Calculated properties

acetylacetone (enol) adsorbed on diamond(111), with one H on each top C atom, non-dissociative adsorption, θ = 1.14 nm⁻² by r2SCAN+rVV10 -> shortest nonbonded distance from adsorbate H to surface H 2.32 Å